Computed values

crystal & space group & functional & remark & E$_{mix}$ (ref. K$_2$HgCl$_4$ and K$_2$HgBr$_4$, both C2/m) [meV/atom] \\
\hline
K$_2$HgBrCl$_3$ & Cm & DFT-r2SCAN & doubtful: the cell and its end members may not have kept one structure & 0.204 \\
K$_2$HgBr$_3$Cl & Cm & DFT-r2SCAN & doubtful: the cell and its end members may not have kept one structure & 3.438 \\